## Ba6Pt2Au(10-10) surface (space group P-31m, #162), 20.5 Å thick film
r2SCAN+rVV10+SOC results
density of states N(E) averaged over approximately EF ± 0.2 eV: 0.702 states/eV per atom

## Ba3SiO (space group Pnma), neutral Cu interstitial, 40-atom cell
vdW-DF-C09 results
remark: doubtful
total spin magnetic moment of the cell: 0.000 Bohr magnetons
maximum atom-resolved spin moment: 0.000 Bohr magnetons

## TaCo5Al4 (space group P4/mmm, #123)
MACE-MPA-0 (machine-learned potential) results
Voigt–Reuss–Hill shear modulus: 97.50 GPa
VRH-averaged elastic modulus E: 250.4 GPa
stiffness matrix element C11: 300.8 GPa
stiffness matrix element C12: 130.7 GPa
stiffness matrix element C13: 144.0 GPa
stiffness matrix element C33: 301.0 GPa

## PuPd2 (space group Fd-3m, #227)
SevenNet-0 (machine-learned potential) results
bulk modulus B0: 86 GPa

## BaCaPb(101) surface (space group P4/nmm, #129), 13.3 Å thick film
TASK results
ionization energy: 3.52 eV

## hexagonal delafossite YCuO2, Zn_Cu defect, 1-in-8 replacement
hybrid DFT (HSE06) results
substitution energy E_sub: 1.26 eV

## In4Ga2P5As (space group Pm, #6), V_In (q = 0) defect (site 1 of 4), 24-atom supercell, referenced to the pure elements
DFT-LDA results
remark: doubtful: it includes the strain energy of another functional's geometry
defect formation energy: 3.92 eV

## WPd2Pt (space group Fmmm)
RPA@r2SCAN results
E_mix (ref. WPd3 and WPt3, both I4/mmm): -23.84 meV per atom

## Ba2Au3Si (space group Pmm2, #25), Si_Au (q = 0) defect (next to 3 Au), 24-atom supercell, referenced to the pure elements
DFT (r2SCAN) results
defect formation energy: 0.39 eV

## GaVO4 (space group Cmcm, #63)
HSE03 results
theoretical bandgap: 4.61 eV

## AgAuCu2F12 (space group C2, #5)
SevenNet-l3i5 (machine-learned potential) results
bulk modulus B0: 46 GPa

## SnTaNbO6 (space group Cm, #8), V_O (q = 0) defect (site 6 of 6), 27-atom supercell, referenced to the pure elements
DFT (r2SCAN) results
defect formation energy: 5.18 eV

## AgNCO (space group R-3, #148), As_N defect, 1-in-12 replacement
SCAN+rVV10 results
theoretical ε(lowest unoccupied) − ε(highest occupied): 1.320 eV

## Cs2Sb2Al2O7 (space group P-3m1, #164), Ba_Cs defect, 1-in-6 replacement
PBEsol+D3 results
remark: doubtful
total spin magnetic moment of the cell: 0.462 Bohr magnetons
maximum atom-resolved spin moment: 0.060 Bohr magnetons

## Ni2Zn2Ge(10-10) surface (space group P-3m1, #164), 6.8 Å thick film
DFT-LDA results
work function: 4.62 eV

## NaAg3S2 (space group Fd-3m, #227), Cu_Ag defect, 1-in-12 replacement
DFT (r2SCAN) results
substitution energy E_sub: -0.10 eV